Computed values

compound  case  functional  heat of solution of Zr on Nb's site [eV]  heat of solution of Zr on Nb's site at saturation [eV]  change of volume by one atom of Zr on Nb's site [Å³]
beta-Nb2C  Zr in dilute solid solution  r²SCAN  -0.07  0.51  3.8